* Cu₃Al₄O₈ (P2₁/c): r2SCAN+U (remark: the magnetic order is undecided) highest magnetic moment on any atom 0.71 Bohr magnetons, magnetic polarization J 0.00 T, energy gain of the FM state over the most stable alternative spin configuration 0.0 meV per magnetic atom
* Na2Co5O10 (P-1): r2SCAN+U+rVV10 highest magnetic moment on any atom 1.03 Bohr magnetons, magnetic polarization J 0.00 T, energy gain of the FM state over the most stable alternative spin configuration -19 meV per magnetic atom
* MnAlB (Cmcm): r2SCAN highest magnetic moment on any atom 2.38 Bohr magnetons, magnetic polarization J 0.00 T, abs(P(EF)) 0.00 %, energy gain of the FM state over the most stable alternative spin configuration -98 meV per magnetic atom
* CsCr6Te8 (P-3): r2SCAN highest magnetic moment on any atom 3.55 Bohr magnetons, magnetic polarization J 0.60 T, abs(P(EF)) 100 %, energy gain of the FM state over the most stable alternative spin configuration 72 meV per magnetic atom